Calculated properties

TiIn2 (space group No. 55) was studied in r2SCAN, where its average volume per atom equals 21 Å³ per atom. FeP2O7 (space group No. 4) was studied in r2SCAN, where its average volume per atom equals 12 Å³ per atom. TiV2P2S (space group No. 194) was studied in r2SCAN, where its average volume per atom equals 16 Å³ per atom. Mg5Tl (space group No. 8) was studied in r2SCAN, where its average volume per atom equals 23 Å³ per atom.